Relaxed structures from a DFT study of interstitial H near the interface of Al2O3 on Ge(001)

They can include metastable forms and reference structures, such as a clean host or a free molecule. Learned potentials proposed many of the starting structures, and made any amorphous part.

A periodic cell (Al52Ge96H5O90, charge -1), relaxed in r2SCAN:
243
Lattice="11.3521 0 0 0 11.3521 0 0.9681 0.4424 29.8057" pbc="T T T"
O 8.411 8.78 0.06
Ge 2.147 1.949 0.486
Ge 5.122 10.526 0.474
Ge 7.537 1.434 0.738
Ge 10.668 4.875 0.8
Ge 1.17 6.531 0.823
Ge 9.788 9.613 0.785
Ge 5.276 4.981 0.909
Ge 7.002 6.85 0.897
Ge 3.445 0.314 1.889
Ge 0.416 3.041 1.945
Ge 6.178 3.017 2.046
Ge 3.202 5.785 2.007
Ge 0.252 8.482 2.019
Ge 5.977 8.754 1.994
Ge 8.895 5.854 2.128
Ge 8.871 0.038 2.175
Ge 1.789 10.128 3.205
Ge 10.361 1.554 3.392
Ge 4.503 7.349 3.413
Ge 4.71 1.646 3.485
Ge 1.857 4.343 3.483
Ge 7.535 4.393 3.535
Ge 7.417 10.015 3.544
Ge 10.242 7.254 3.613
Ge 0.428 0.142 4.785
Ge 6.008 5.88 4.802
Ge 3.119 8.745 4.821
Ge 6.04 0.149 4.893
Ge 3.236 2.966 4.925
Ge 8.945 2.956 4.892
Ge 0.375 5.772 4.869
Ge 8.838 8.664 4.989
Ge 1.8 1.536 6.297
Ge 7.479 1.553 6.298
Ge 4.635 4.448 6.273
Ge 10.329 4.386 6.311
Ge 7.408 7.221 6.326
Ge 1.745 7.263 6.26
Ge 4.58 10.103 6.269
Ge 10.316 10.118 6.27
Ge 3.201 0.134 7.722
Ge 8.895 0.153 7.717
Ge 0.37 2.966 7.71
Ge 6.04 3 7.683
Ge 3.187 5.847 7.675
Ge 8.868 5.798 7.695
Ge 0.324 8.656 7.692
Ge 5.991 8.677 7.692
Ge 4.618 1.573 9.122
Ge 10.292 1.577 9.135
Ge 1.775 4.412 9.116
Ge 7.465 4.387 9.11
Ge 10.255 7.235 9.132
Ge 4.584 7.26 9.103
Ge 1.754 10.069 9.092
Ge 7.435 10.081 9.112
Ge 3.15 2.952 10.535
Ge 8.852 2.972 10.546
Ge 0.343 5.82 10.548
Ge 6.033 5.834 10.464
Ge 3.141 8.651 10.504
Ge 8.823 8.651 10.548
Ge 0.367 11.498 10.505
Ge 6.054 0.174 10.552
Ge 4.611 4.41 11.833
Ge 4.548 10.09 11.874
Ge 10.267 10.125 11.887
Ge 1.726 1.529 12.008
Ge 7.477 1.572 12.024
Ge 10.292 4.356 11.957
Ge 7.383 7.218 11.962
Ge 1.737 7.281 11.976
Ge 5.97 3.049 13.317
Ge 3.209 5.788 13.257
Ge 8.858 5.784 13.328
Ge 5.896 8.674 13.303
Ge 11.652 8.772 13.352
Ge 3.173 11.436 13.395
Ge 8.988 11.52 13.419
Ge 11.584 2.866 13.459
Ge 1.832 4.317 14.632
Ge 7.384 10.097 14.595
Ge 4.676 1.498 14.73
Ge 10.217 7.315 14.685
Ge 7.477 4.336 14.781
Ge 4.492 7.223 14.758
Ge 1.661 10.163 14.914
Ge 10.144 1.638 15.151
Ge 11.783 5.878 15.819
Ge 6.477 0.495 15.975
Ge 6.272 6.065 15.982
Ge 8.57 8.578 16.025
Ge 3.121 2.792 16.099
Ge 2.778 8.363 16.151
Ge 7.939 2.484 16.369
Ge 0.573 0.439 16.558
O 7.479 7.24 16.67
O 1.5 7.058 16.825
H 11.054 5.181 16.982
O 1.771 1.914 17.082
O 6.37 3.147 17.363
O 9.092 9.511 17.379
H 5.982 11.517 17.371
O 3.557 9.133 17.477
O 3.58 3.556 17.641
O 5.77 5.855 17.71
O 8.693 2.324 18.056
O 11.704 10.993 18.073
O 6.454 9.146 18.18
Al 5.235 4.23 18.386
Al 6.581 7.347 18.541
Al 1.821 3.147 18.558
Al 0.975 6.75 18.581
Al 4.766 9.172 18.687
O 1.671 5.082 18.797
Al 7.03 2.412 18.966
O 11.388 3.051 18.972
Al 8.331 9.368 18.98
O 5.753 1.278 19.194
O 1.244 8.317 19.189
O 10.73 6.198 19.32
O 8.123 7.573 19.376
Al 11.675 9.774 19.373
Al 9.845 2.205 19.534
O 5.04 7.675 19.576
O 6.585 3.952 19.719
O 4.344 4.775 19.817
O 10.041 9.159 19.829
O 4.433 10.398 19.914
Al 11.171 4.568 20.026
O 7.674 10.647 20.033
O 2.469 3.004 20.209
Al 5.995 11.299 20.203
O 8.077 1.88 20.339
Al 2.688 4.918 20.326
Al 9.764 7.428 20.318
O 10.225 0.677 20.542
O 9.744 3.724 20.68
O 1.326 10.691 20.684
Al 5.598 4.414 21.129
O 2.93 6.566 21.08
Al 3.066 10.475 21.069
O 1.034 4.958 21.27
Al 4.502 7.492 21.27
Al 8.495 11.649 21.351
Al 11.575 0.42 21.646
Al 8.381 3.103 21.606
O 5.627 6.114 21.69
O 11.134 7.372 21.716
O 8.742 6.961 21.792
Al 2.683 2.377 21.854
Al 1.366 6.606 21.92
O 3.419 0.65 21.993
O 4.534 3.284 22.046
O 3.473 8.989 21.979
O 6.248 11.542 21.969
O 6.215 8.504 22.097
O 0.923 1.882 22.296
O 7.231 4.195 22.327
Al 7.044 6.969 22.273
O 8.782 1.649 22.567
O 8.457 10.319 22.678
Al 4.884 0.603 23.035
Al 9.988 7.095 23.045
Al 6.725 9.844 23.125
O 11.222 10.864 23.143
O 2.531 3.238 23.473
O 1.686 6.689 23.582
Al 3.808 9.074 23.736
Al 4.252 3.441 23.796
O 5.072 10.375 23.828
O 7.373 6.429 23.937
Al 0.848 2.679 24.025
Al 9.715 10.227 23.984
Al 7.075 4.571 24.087
O 10.33 5.769 24.2
O 9.926 8.431 24.181
O 4.793 1.816 24.297
Al 8.819 1.806 24.282
O 4.403 7.588 24.305
O 10.245 2.87 24.404
O 5.262 4.759 24.484
O 7.332 2.738 24.559
O 2.543 10.011 24.62
Al 0.99 10.886 24.557
Al 12.073 5.925 24.71
O 7.088 9.1 24.846
O 1.261 1.214 25.021
O 8.975 11.545 24.997
O 12.147 4.231 25.142
Al 9.896 4.382 25.362
Al 4.846 6.332 25.365
Al 7.622 7.449 25.376
O 11.152 10.046 25.575
O 8.117 4.691 25.653
Al 5.142 1.452 26.041
Al 10.63 8.241 25.972
O 11.95 6.979 26.12
O 6.54 11.709 26.184
Al 7.273 3.217 26.317
Al 6.401 9.95 26.306
O 3.68 0.576 26.439
O 6.283 6.812 26.405
Al 3.197 10.143 26.353
O 8.984 7.637 26.451
O 2.69 3.087 26.552
O 3.687 5.887 26.623
Al 2.071 1.429 26.72
O 5.621 2.97 26.79
Al 8.361 11.649 26.751
O 8.467 2.123 26.92
Al 12.186 3.823 26.918
O 2.697 8.507 26.942
O 4.83 9.579 26.919
O 10.389 4.031 27.023
Al 2.074 6.847 27.246
O 1.654 10.97 27.199
O 7.882 9.944 27.359
O 11.9 2.158 27.468
Al 3.348 4.365 27.487
Al 11.23 10.546 27.451
O 9.958 11.732 27.569
O 10.684 8.883 27.669
Al 10.103 2.254 27.765
O 1.698 5.09 27.791
Al 8.956 8.668 28.113
Al 6.342 6.726 28.194
Al 3.861 8.597 28.391
O 6.131 5.115 28.931
O 2.548 7.292 28.949
O 7.943 7.337 28.855
H 5.605 10.486 28.938
O 2.567 1.354 28.998
O 5.238 7.754 28.974
Al 2.107 11.03 28.982
O 3.892 3.744 29.141
H 4.861 3.98 29.178
H 11.069 5.028 29.231
O 11.751 10.772 29.283
O 9.614 2.608 29.43
O 3.289 9.913 29.403
O 7.325 0.805 29.722

A periodic cell (Al52Ge96H5O90, charge +1), relaxed in r2SCAN:
243
Lattice="11.3521 0 0 0 11.3521 0 0.9681 0.4424 29.8057" pbc="T T T"
O 8.5 8.718 0.057
Ge 4.996 10.576 0.418
Ge 2.007 1.933 0.563
Ge 4.284 4.206 0.574
Ge 7.461 1.417 0.67
Ge 10.558 4.878 0.738
Ge 1.021 6.56 0.805
Ge 7.436 7.437 0.834
Ge 9.854 9.694 0.861
Ge 3.34 0.311 1.908
Ge 5.972 2.929 1.928
Ge 0.259 3.042 1.936
Ge 3.025 5.805 1.986
Ge 5.819 8.812 1.978
Ge 8.827 5.858 2.115
Ge 0.204 8.478 2.091
Ge 8.759 0.065 2.173
Ge 1.732 10.123 3.231
Ge 10.258 1.55 3.397
Ge 7.32 4.421 3.385
Ge 4.469 7.278 3.354
Ge 4.617 1.594 3.513
Ge 1.742 4.303 3.472
Ge 7.329 10.008 3.54
Ge 10.168 7.23 3.639
Ge 0.345 0.139 4.787
Ge 8.78 2.974 4.792
Ge 5.919 5.86 4.799
Ge 3.065 8.692 4.777
Ge 5.977 0.134 4.916
Ge 3.15 2.951 4.916
Ge 0.303 5.752 4.883
Ge 8.757 8.655 4.983
Ge 1.718 1.525 6.294
Ge 7.404 1.568 6.288
Ge 4.545 4.433 6.269
Ge 10.203 4.361 6.262
Ge 1.686 7.248 6.251
Ge 7.332 7.209 6.317
Ge 4.507 10.061 6.251
Ge 10.239 10.111 6.264
Ge 8.83 0.161 7.703
Ge 0.268 2.956 7.68
Ge 5.965 2.996 7.679
Ge 3.118 5.839 7.677
Ge 8.796 5.788 7.682
Ge 0.264 8.652 7.678
Ge 5.922 8.662 7.69
Ge 3.13 11.462 7.701
Ge 4.552 1.553 9.107
Ge 10.23 1.566 9.133
Ge 1.692 4.4 9.092
Ge 7.4 4.379 9.105
Ge 4.524 7.246 9.105
Ge 10.198 7.224 9.115
Ge 1.693 10.057 9.088
Ge 7.375 10.078 9.097
Ge 5.999 0.167 10.543
Ge 3.082 2.941 10.511
Ge 8.798 2.967 10.54
Ge 5.981 5.829 10.465
Ge 11.64 5.816 10.541
Ge 3.089 8.646 10.501
Ge 8.774 8.649 10.532
Ge 11.666 11.492 10.502
Ge 4.554 4.396 11.817
Ge 4.503 10.082 11.871
Ge 10.222 10.114 11.885
Ge 1.68 1.523 12.005
Ge 7.43 1.564 12.016
Ge 10.245 4.349 11.952
Ge 7.341 7.215 11.955
Ge 1.691 7.273 11.972
Ge 5.928 3.045 13.303
Ge 3.169 5.781 13.251
Ge 8.821 5.783 13.323
Ge 5.863 8.672 13.301
Ge 11.618 8.768 13.351
Ge 3.136 11.435 13.391
Ge 8.944 11.514 13.415
Ge 11.549 2.868 13.456
Ge 1.8 4.315 14.635
Ge 7.349 10.091 14.602
Ge 4.651 1.494 14.721
Ge 10.19 7.306 14.682
Ge 7.445 4.325 14.769
Ge 4.468 7.211 14.75
Ge 1.638 10.157 14.915
Ge 10.123 1.626 15.147
Ge 11.764 5.883 15.827
Ge 6.449 0.496 15.979
Ge 6.255 6.059 15.98
Ge 8.556 8.578 16.023
Ge 3.111 2.794 16.094
Ge 2.776 8.366 16.153
Ge 7.932 2.477 16.366
Ge 0.57 0.442 16.562
O 7.462 7.239 16.669
O 1.495 7.063 16.821
H 11.041 5.193 16.998
O 1.775 1.907 17.079
O 6.378 3.132 17.373
O 9.104 9.503 17.373
H 5.939 11.525 17.372
O 3.585 9.128 17.467
O 3.585 3.547 17.641
O 5.772 5.847 17.711
O 8.71 2.325 18.047
O 11.718 11.002 18.082
O 6.482 9.157 18.188
Al 5.252 4.22 18.388
Al 6.603 7.347 18.529
Al 1.852 3.139 18.563
Al 0.998 6.759 18.582
Al 4.79 9.182 18.685
O 1.69 5.086 18.806
Al 7.054 2.409 18.973
O 11.422 3.055 18.969
Al 8.342 9.372 18.976
O 5.772 1.289 19.241
O 1.275 8.324 19.194
O 10.757 6.207 19.325
O 8.141 7.575 19.381
Al 11.704 9.78 19.377
Al 9.881 2.216 19.515
O 5.068 7.679 19.57
O 6.622 3.954 19.724
O 4.371 4.761 19.829
O 10.063 9.169 19.828
O 4.462 10.393 19.933
Al 11.21 4.577 20.021
O 7.699 10.652 20.046
O 2.498 3.003 20.223
Al 6.02 11.301 20.233
O 8.121 1.875 20.333
Al 2.712 4.923 20.325
Al 9.788 7.437 20.308
O 10.283 0.686 20.536
O 9.779 3.731 20.669
O 1.372 10.694 20.696
Al 5.631 4.415 21.127
O 2.964 6.575 21.07
Al 3.107 10.475 21.098
O 1.066 4.966 21.28
Al 4.532 7.493 21.256
Al 8.577 11.652 21.319
Al 11.632 0.434 21.645
Al 8.419 3.108 21.588
O 5.655 6.115 21.7
O 11.18 7.389 21.716
O 8.782 6.97 21.801
Al 2.735 2.382 21.867
Al 1.407 6.618 21.912
O 3.458 0.648 22.046
O 3.522 8.989 22.016
O 6.254 11.512 22.017
O 4.589 3.275 22.07
O 6.241 8.509 22.112
O 0.979 1.884 22.326
O 7.272 4.198 22.327
Al 7.079 6.978 22.261
O 8.845 1.653 22.551
O 8.511 10.326 22.654
Al 10.043 7.096 23.034
Al 4.912 0.609 23.104
Al 6.763 9.878 23.092
O 11.283 10.883 23.159
O 2.583 3.247 23.5
O 1.752 6.693 23.576
Al 4.302 3.453 23.81
Al 3.863 9.067 23.767
O 7.401 6.431 23.933
Al 9.764 10.229 23.941
O 5.123 10.379 23.906
Al 0.91 2.673 24.041
Al 7.121 4.582 24.073
O 10.402 5.773 24.2
O 9.994 8.441 24.174
Al 8.898 1.796 24.259
O 4.841 1.843 24.375
O 10.321 2.864 24.413
O 4.435 7.597 24.408
O 7.393 2.721 24.534
O 5.313 4.752 24.542
Al 1.059 10.907 24.566
Al 12.146 5.918 24.698
O 2.609 10.028 24.657
O 7.145 9.117 24.83
O 9.041 11.531 24.986
O 1.339 1.229 25.073
O 0.869 4.233 25.184
Al 7.651 7.466 25.342
Al 9.976 4.384 25.353
Al 4.879 6.317 25.43
O 8.192 4.687 25.628
O 11.243 10.042 25.593
Al 10.711 8.245 25.925
Al 5.207 1.502 26.122
O 12.015 6.98 26.112
O 6.595 11.738 26.213
Al 7.409 3.19 26.252
Al 6.423 9.976 26.258
O 6.348 6.836 26.439
O 9.039 7.61 26.407
Al 3.267 10.152 26.378
O 3.759 0.594 26.52
O 2.782 3.103 26.704
O 3.749 5.881 26.739
Al 8.428 11.633 26.729
Al 2.137 1.439 26.784
O 8.574 2.098 26.87
O 5.806 3.014 26.923
Al 12.223 3.834 26.954
O 10.429 4.033 27.034
O 2.756 8.515 26.973
O 4.898 9.573 26.979
O 1.715 10.966 27.24
Al 2.1 6.867 27.259
O 7.918 9.928 27.322
Al 11.288 10.53 27.439
O 11.947 2.165 27.508
O 10.006 11.701 27.599
Al 3.336 4.409 27.666
O 10.715 8.867 27.654
Al 10.155 2.24 27.767
O 1.691 5.117 27.862
Al 8.984 8.629 27.947
H 6.061 4.278 28.131
Al 6.402 6.817 28.211
Al 3.885 8.578 28.436
O 6.138 5.07 28.748
O 7.979 7.396 28.896
H 5.545 10.515 28.868
O 2.6 1.335 29.021
O 2.522 7.314 28.971
Al 2.151 11.003 29.01
O 5.214 7.658 29.061
H 10.937 5.037 29.176
O 11.787 10.737 29.306
O 9.576 2.601 29.41
O 3.9 3.794 29.385
O 3.325 9.887 29.466
O 7.286 0.76 29.652

A periodic cell (Al52Ge96H5O90, net moment 1 μB), relaxed in r2SCAN:
243
Lattice="11.3521 0 0 0 11.3521 0 0.9681 0.4424 29.8057" pbc="T T T"
O 6.485 0.159 0.007
O 8.527 8.728 0.095
Ge 2.084 1.977 0.498
Ge 5.064 10.508 0.493
Ge 10.622 4.867 0.746
Ge 7.556 1.369 0.781
Ge 1.171 6.461 0.816
Ge 7.46 7.422 0.836
Ge 9.916 9.646 0.873
Ge 3.385 0.331 1.883
Ge 0.346 3.053 1.949
Ge 3.206 5.613 1.93
Ge 6.018 2.98 1.975
Ge 5.84 8.747 2.041
Ge 8.884 5.863 2.107
Ge 0.319 8.43 2.082
Ge 8.872 11.363 2.259
Ge 1.786 10.133 3.223
Ge 10.341 1.56 3.418
Ge 7.381 4.448 3.403
Ge 4.434 7.217 3.361
Ge 4.638 1.619 3.504
Ge 1.786 4.362 3.489
Ge 10.216 7.244 3.631
Ge 7.35 9.996 3.562
Ge 0.404 0.136 4.81
Ge 8.83 2.981 4.801
Ge 5.944 5.873 4.811
Ge 3.1 8.702 4.79
Ge 5.994 0.148 4.917
Ge 3.161 2.965 4.923
Ge 0.311 5.756 4.91
Ge 8.789 8.649 4.997
Ge 1.764 1.526 6.316
Ge 7.436 1.571 6.283
Ge 4.581 4.426 6.272
Ge 10.227 4.365 6.291
Ge 7.364 7.204 6.331
Ge 1.711 7.256 6.255
Ge 4.537 10.068 6.263
Ge 10.275 10.109 6.267
Ge 8.858 0.161 7.703
Ge 0.299 2.955 7.694
Ge 5.994 2.993 7.687
Ge 3.148 5.839 7.675
Ge 8.814 5.785 7.707
Ge 0.29 8.652 7.693
Ge 5.953 8.666 7.697
Ge 3.165 11.463 7.724
Ge 4.583 1.553 9.121
Ge 10.253 1.566 9.139
Ge 1.721 4.403 9.097
Ge 7.417 4.377 9.121
Ge 4.547 7.248 9.106
Ge 10.221 7.224 9.126
Ge 1.717 10.059 9.098
Ge 7.402 10.08 9.102
Ge 3.107 2.943 10.519
Ge 8.816 2.964 10.549
Ge 5.994 5.828 10.474
Ge 11.662 5.814 10.547
Ge 3.11 8.643 10.508
Ge 8.794 8.65 10.539
Ge 11.685 11.492 10.51
Ge 6.025 0.166 10.554
Ge 4.57 4.397 11.828
Ge 4.521 10.081 11.874
Ge 10.238 10.114 11.889
Ge 1.698 1.524 12.007
Ge 7.449 1.562 12.027
Ge 10.263 4.348 11.955
Ge 7.357 7.215 11.958
Ge 1.708 7.272 11.978
Ge 5.941 3.043 13.312
Ge 3.182 5.778 13.258
Ge 8.835 5.781 13.324
Ge 5.875 8.67 13.305
Ge 11.63 8.765 13.353
Ge 3.15 11.433 13.393
Ge 8.962 11.512 13.422
Ge 11.562 2.864 13.459
Ge 1.809 4.312 14.638
Ge 7.361 10.09 14.602
Ge 4.658 1.492 14.726
Ge 10.199 7.306 14.684
Ge 7.456 4.329 14.772
Ge 4.476 7.211 14.753
Ge 1.644 10.157 14.913
Ge 10.131 1.629 15.149
Ge 11.767 5.877 15.828
Ge 6.458 0.494 15.978
Ge 6.262 6.06 15.98
Ge 8.561 8.575 16.023
Ge 3.111 2.789 16.096
Ge 2.772 8.361 16.147
Ge 7.933 2.48 16.363
Ge 0.569 0.439 16.56
O 7.469 7.238 16.668
O 1.494 7.057 16.822
H 11.041 5.185 16.994
O 1.77 1.907 17.08
O 6.371 3.139 17.363
O 9.102 9.503 17.373
H 5.958 11.53 17.376
O 3.574 9.134 17.458
O 3.58 3.548 17.638
O 5.773 5.849 17.709
O 8.701 2.326 18.046
O 11.706 10.997 18.076
O 6.47 9.151 18.183
Al 5.242 4.223 18.384
Al 6.593 7.346 18.536
Al 1.836 3.142 18.561
Al 0.991 6.756 18.584
Al 4.777 9.174 18.676
O 1.681 5.083 18.802
Al 7.041 2.408 18.964
O 11.404 3.053 18.968
Al 8.343 9.366 18.977
O 5.769 1.273 19.204
O 1.268 8.325 19.186
O 10.747 6.204 19.322
O 8.133 7.572 19.378
Al 11.69 9.777 19.374
Al 9.861 2.213 19.523
O 5.049 7.675 19.563
O 6.599 3.948 19.72
O 4.357 4.774 19.814
O 10.056 9.16 19.827
O 4.446 10.393 19.912
Al 11.193 4.573 20.023
O 7.698 10.649 20.033
O 2.482 3.003 20.215
Al 6.014 11.288 20.203
O 8.099 1.879 20.33
Al 2.702 4.917 20.327
Al 9.781 7.431 20.316
O 10.253 0.688 20.542
O 9.758 3.733 20.668
O 1.345 10.694 20.686
Al 5.612 4.421 21.125
O 2.948 6.567 21.077
Al 3.083 10.473 21.07
O 1.051 4.957 21.277
Al 4.517 7.493 21.255
Al 8.535 11.657 21.335
Al 11.605 0.433 21.646
Al 8.392 3.113 21.588
O 5.647 6.122 21.682
O 11.163 7.377 21.716
O 8.769 6.968 21.797
Al 2.707 2.387 21.865
Al 1.389 6.605 21.923
O 3.433 0.649 21.998
O 4.543 3.302 22.049
O 3.498 8.988 21.987
O 6.254 11.519 21.976
O 6.237 8.512 22.092
O 0.951 1.889 22.316
O 7.245 4.197 22.327
Al 7.066 6.977 22.261
O 8.799 1.664 22.557
O 8.488 10.335 22.668
Al 4.893 0.593 23.038
Al 10.023 7.097 23.044
Al 6.748 9.864 23.102
O 11.253 10.88 23.149
O 2.557 3.244 23.497
O 1.718 6.688 23.586
Al 3.834 9.065 23.743
Al 4.282 3.457 23.8
O 7.394 6.435 23.927
O 5.095 10.373 23.851
Al 0.878 2.68 24.044
Al 9.739 10.244 23.969
Al 7.105 4.58 24.085
O 10.371 5.778 24.213
O 9.978 8.447 24.172
O 4.815 1.819 24.285
Al 8.847 1.824 24.267
O 10.278 2.875 24.419
O 4.429 7.595 24.352
O 5.296 4.771 24.501
O 7.365 2.751 24.577
O 2.571 10.006 24.634
Al 1.029 10.898 24.554
Al 12.114 5.917 24.716
O 7.129 9.116 24.826
O 9.007 11.566 24.995
O 1.294 1.219 25.051
O 0.83 4.23 25.181
Al 7.636 7.459 25.349
Al 9.933 4.387 25.379
Al 4.884 6.34 25.409
O 8.156 4.711 25.648
O 11.198 10.056 25.582
Al 10.696 8.249 25.937
Al 5.159 1.447 26.017
O 11.994 6.974 26.132
O 6.559 11.711 26.179
Al 7.29 3.258 26.331
Al 6.413 9.952 26.275
O 3.707 0.565 26.444
O 6.326 6.88 26.429
O 9.026 7.627 26.408
Al 3.235 10.127 26.364
O 2.719 3.082 26.634
O 3.729 5.87 26.671
Al 8.375 11.671 26.735
Al 2.101 1.421 26.753
O 5.616 2.976 26.752
O 8.454 2.138 26.974
Al 0.877 3.814 26.957
O 10.417 4.024 27.048
O 2.751 8.487 26.951
O 4.873 9.578 26.966
O 1.685 10.952 27.227
Al 2.115 6.83 27.26
O 7.904 9.95 27.328
Al 11.253 10.56 27.439
O 11.917 2.146 27.504
Al 3.407 4.354 27.566
O 9.97 11.732 27.573
O 10.693 8.896 27.656
Al 10.114 2.256 27.785
O 1.739 5.08 27.851
Al 8.964 8.648 27.948
Al 6.426 6.721 28.232
Al 3.902 8.565 28.411
O 6.482 5.004 28.552
O 7.989 7.438 28.907
H 5.596 10.508 28.925
O 2.606 1.337 29.003
H 6.193 2.377 28.995
O 2.517 7.321 28.966
O 5.222 7.627 29.011
Al 2.15 11.008 28.995
H 10.984 5.011 29.196
O 3.989 3.769 29.263
O 11.778 10.764 29.308
O 3.329 9.889 29.429
O 9.612 2.563 29.468
Ge 5.864 3.749 29.566
